Computed values

crystal	symmetry	system	experimental value	method	computed energy band gap [eV]
Tl2Au2Se3S	Amm2	+2.4% uniaxial strain along [010]	-	AM05	0.00
tetragonal TlInTe2	I4/mcm	at 4.5 GPa	TlInTe2 (I4/mcm) at ambient pressure: band gap = 0.86 eV (indirect)	hybrid DFT (HSE06)	0.35